Calculated properties

Q: What does PBE+D3(BJ) give for AlBNP [No. 156]?
A: The V/N is 13 Å3/atom.

Q: What does DFT-r2SCAN give for MoSTe [No. 160]?
A: The V/N is 22 Å3/atom.

Task: estimate the PBE+U result for Co$_2$Ag$_2$TeO$_6$ [No. 12].
Answer: unit-cell parameter a 5.387 Å, length of lattice vector b 9.358 Å, cell parameter along the c axis 6.450 Å and lattice parameter β (conventional cell) 101.8 °

Q: What does DFT-PBEsol give for ZrHf$_3$O$_8$ [No. 111] (remark: doubtful: two programs disagree under PBEsol)?
A: The orientationally averaged effective hole mass (harmonic average) is 1.270 mₑ.

When Ta2O5 (phase not stated) is measured, the band gap is 3.85 eV (crystalline).
Q: What does mBJ give for B-tantalum(V) oxide?
A: The calculated band gap is 4.4 eV.

Experimentally, CsAlMo2O8 (P-3m1) has a = 5.551, c = 8.037 Å.
Q: What does DFT-PBEsol give for CsAlMo2O8 [P-3m1]?
A: The unit-cell parameter a is 5.580 Å, the cell parameter along the c axis is 7.974 Å, the ρ$_{calc}$ is 3.705 g/cm^3 and the average nearest-neighbor distance ⟨d$_{NN}$⟩ is 1.894 Å.

Task: estimate the DFT-r2SCAN result for CdH$_2$ [No. 225].
Answer: N(E) within ~0.2 eV of E$_F$ 0.260 states/eV per atom and Fermi-surface average of v$_F$ 4.320 10⁵ m/s

Q: What does DFT-PBEsol give for Co$_2$RuNb [No. 25] (-0.5% [100] uniaxial strain)?
A: The N(E) within ~0.4 eV of E$_F$ is 1.070 states/eV per atom, the strain-induced change in total energy is 0.276 meV atom⁻¹ and the uniaxial stress σ (positive in tension) is -1.101 GPa.